the Mg2Sn3O8 (0001) surface in #186 was studied in r2SCAN+U (remark: may be polar), where its surface energy γ equals 0.95 J m⁻².
The (201) surface of SrTa2O6 in Pnma was studied in r2SCAN meta-GGA, where its surface energy γ equals 0.97 J m⁻².
Within r2SCAN+rVV10, the (11-1) surface of K2Zn(NH2)4 in P-1 is found to have a surface energy γ of 0.28 J m⁻².
Within r2SCAN meta-GGA, the (10-10) surface of ZrNiIr in P63/mmc (no spin) is found to have a surface energy γ of 2.09 J m⁻².
the ordered Mg0.8Cd0.2Te (11-20) surface in #156 was studied in r2SCAN+rVV10, where its surface energy γ equals 0.42 J m⁻².
Within r2SCAN meta-GGA, the Ca2Au6Si (110) surface in #225 is found to have a surface energy γ of 0.79 J m⁻².
the Hf2NiAl3 (11-23) surface in #166 was studied in r2SCAN meta-GGA, where its surface energy γ equals 2.03 J m⁻².
Within r2SCAN meta-GGA, the Ba4PtO6 (11-20) surface in #167 is found to have a surface energy γ of 0.70 J m⁻².